Computed values

A (010) slab of monoclinic HfMg3N6Ti2 (C2/m) (t_film = 13.8 Å) was studied in HSE06, where its computed minimum direct band gap equals 1.718 eV. A (110) slab of orthorhombic IrRh (Pmmn) (t_film = 8.8 Å) was studied in HSE06 (remark: doubtful: it includes the strain energy of another functional's geometry), where its surface energy σ equals 2.57 J/m^2. Within r²SCAN+rVV10, a (11-20) slab of CsNiCl3-type Cl3CoRb (t_film = 13.8 Å) (remark: doubtful: the run may have ended in a false, metastable or unconverged electronic or spin state) is found to have an ionisation energy of 5.72 eV. Within optB88-vdW, monoclinic PbSSe5Sn4 (C2/m) is found to have a density of states within about 0.4 eV of the Fermi energy of 0.412 states/eV per atom. The (100) surface of Rb2NaLaF6 (I4/m) (9.5 Å film) was studied in HSE06, where its ionisation energy equals 7.80 eV. Within N12, a (100) slab of tetragonal GaNbO6Sr2 (I4/m) (t_film = 8.3 Å) is found to have an electron affinity χ of 2.82 eV. A neutral Te-on-Bi antisite (Te_Bi) in trigonal BiPt2Te3 (P-3m1) (36-atom supercell, elemental reference states) was studied in SevenNet-l3i5 (machine-learned potential), where its formation energy E_f equals -0.22 eV. A (001) slab of orthorhombic Au4Si (C2221) (t_film = 3.9 Å) was studied in HSE06, where its density of states within about 0.2 eV of the Fermi energy equals 0.202 states/eV per atom.